amorphous indium gallium zinc oxide with an atomic ratio of In:Ga:Zn = 2:1:2, H atom (neighbours Zn at 1.86 Å (which has 3 O), In at 1.93 Å (5 O), In at 2.23 Å (5 O); nearest O at 2.35 and 2.56 Å) at an O vacancy holding one H (charge 0; as H on metal; the missing O was bonded to 2 In and 2 Zn; nearest metals Zn at 1.9 Å, In at 2.1 Å, In at 2.3 Å, Zn at 2.4 Å and Ga at 2.7 Å) | HSE06 on r2SCAN geometries (remark: a learned potential made the glass; it may ionize in a larger cell; this form is never the stable one in HSE06) | s contribution to the local spin moment in the PAW sphere: 0.000 electrons
amorphous indium gallium zinc oxide with an atomic ratio of In:Ga:Zn = 1:4:1, O atom (neighbours Ga at 1.99 Å (which has 4 O), In at 2.10 Å (5 O), In at 2.19 Å (6 O), In at 2.23 Å (6 O); 2.78 Å from the defect) at an O vacancy (charge +1; the missing O was bonded to 2 Ga; nearest metals Ga at 1.9 Å, Ga at 2.4 Å, Zn at 2.7 Å, Ga at 2.9 Å and Zn at 3.0 Å) | LAK on r2SCAN geometries (remark: a learned potential made the glass; this form is never the stable one in HSE06) | s contribution to the local spin moment in the PAW sphere: 0.010 electrons | n_p↑ − n_p↓ within the atomic PAW sphere: 0.057 electrons
amorphous InGaZnO4 (cooled at 270 K/ps), H atom (neighbours Zn at 1.68 Å (which has 4 O), Zn at 1.70 Å (4 O); nearest O at 2.40 and 2.42 Å) at interstitial H (charge 0; as H on metal; nearest metals Zn at 1.7 Å, Zn at 1.7 Å, Zn at 2.6 Å, Zn at 2.7 Å and Zn at 3.0 Å) | HSE06 on r2SCAN geometries (remark: a learned potential made the glass; this form is never the stable one in HSE06) | s contribution to the local spin moment in the PAW sphere: 0.166 electrons
amorphous indium gallium zinc oxide with an atomic ratio of In:Ga:Zn = 1:3:2, Zn atom (neighbours O at 1.87, 1.91 and 2.07 Å; nearest metal In at 2.93 Å; 2.19 Å from the defect) at an O vacancy (charge +1; the missing O was bonded to 2 In, 1 Ga and 1 Zn; nearest metals In at 2.1 Å, Zn at 2.2 Å, In at 2.4 Å, Ga at 3.0 Å and Zn at 3.1 Å) | LAK on r2SCAN geometries (remark: a learned potential made the glass; this form is never the stable one in HSE06) | s contribution to the local spin moment in the PAW sphere: 0.040 electrons | n_p↑ − n_p↓ within the atomic PAW sphere: 0.040 electrons | net spin of d character in the atom's projector augmented-wave sphere: 0.008 electrons
amorphous In-Ga-Zn oxide (In:Ga:Zn = 1:3:6), O atom (neighbours Ga at 1.87 Å (which has 4 O), Ga at 1.97 Å (5 O), Ga at 2.01 Å (5 O); 3.34 Å from the defect) at an O vacancy (charge +1; the missing O was bonded to 1 In, 1 Ga and 2 Zn; nearest metals Zn at 1.8 Å, Zn at 1.9 Å, Ga at 2.3 Å, In at 2.5 Å and Zn at 2.8 Å) | r2SCAN (remark: a learned potential made the glass; this form is never the stable one in HSE06) | s contribution to the local spin moment in the PAW sphere: 0.005 electrons | n_p↑ − n_p↓ within the atomic PAW sphere: 0.037 electrons
amorphous In-Ga-Zn oxide (In:Ga:Zn = 1:1:2), Zn atom (neighbours O at 1.92, 1.93 and 1.96 Å; H at 1.70 Å; nearest metal Zn at 2.79 Å; 1.7 Å from the defect) at an O vacancy holding two H (charge +1; as two H on metals; the missing O was bonded to 1 Ga and 2 Zn; nearest metals Ga at 1.9 Å, Zn at 2.0 Å, Zn at 2.2 Å, Zn at 3.2 Å and Ga at 3.3 Å) | r2SCAN (remark: a learned potential made the glass; the structure isn't a minimum in HSE06; this form is never the stable one in HSE06) | s contribution to the local spin moment in the PAW sphere: 0.000 electrons | n_p↑ − n_p↓ within the atomic PAW sphere: 0.028 electrons | net spin of d character in the atom's projector augmented-wave sphere: 0.053 electrons
amorphous indium gallium zinc oxide with an atomic ratio of In:Ga:Zn = 1:2:1, In atom (neighbours O at 2.18, 2.19, 2.20, 2.21, 2.24 and 2.27 Å; nearest metal Ga at 2.98 Å; 5.17 Å from the defect) at an O vacancy (charge +1; the missing O was bonded to 1 In and 2 Ga; nearest metals Ga at 1.8 Å, Ga at 2.3 Å, In at 3.3 Å, In at 3.3 Å and Ga at 3.5 Å) | LAK on r2SCAN geometries (remark: a learned potential made the glass; this form is never the stable one in HSE06) | s contribution to the local spin moment in the PAW sphere: 0.002 electrons | n_p↑ − n_p↓ within the atomic PAW sphere: 0.001 electrons | net spin of d character in the atom's projector augmented-wave sphere: 0.000 electrons
amorphous-phase Ga2O3, Ga atom (neighbours O at 1.88, 1.91, 1.95, 1.95 and 2.06 Å; nearest metal Ga at 2.87 Å; 3.17 Å from the defect) at interstitial H (charge 0; as unbonded H; nearest metals Ga at 2.6 Å, Ga at 2.9 Å, Ga at 2.9 Å, Ga at 2.9 Å and Ga at 3.0 Å) | HSE06 on r2SCAN geometries (remark: a learned potential made the glass; the structure isn't a minimum in HSE06; this form is never the stable one in HSE06) | s contribution to the local spin moment in the PAW sphere: -0.001 electrons | n_p↑ − n_p↓ within the atomic PAW sphere: -0.001 electrons | net spin of d character in the atom's projector augmented-wave sphere: 0.000 electrons
amorphous indium gallium oxide with an atomic In:Ga ratio of 1:5, Ga atom (neighbours O at 1.83, 1.84, 1.85 and 1.85 Å; nearest metal Ga at 2.85 Å; 4.64 Å from the defect) at an O vacancy (charge +1; the missing O was bonded to 3 Ga; nearest metals Ga at 1.7 Å, Ga at 1.8 Å, Ga at 2.3 Å, Ga at 2.7 Å and Ga at 3.4 Å) | r2SCAN (remark: a learned potential made the glass; the structure isn't a minimum in HSE06; this form is never the stable one in HSE06) | s contribution to the local spin moment in the PAW sphere: 0.003 electrons | n_p↑ − n_p↓ within the atomic PAW sphere: 0.003 electrons | net spin of d character in the atom's projector augmented-wave sphere: 0.000 electrons